{"formula": "Al₃NP₂", "sg": "P3m1, no. 156", "case": "on the lattice of Ga3NP2", "xc": "SCAN", "computed energy gap [eV]": 0.54}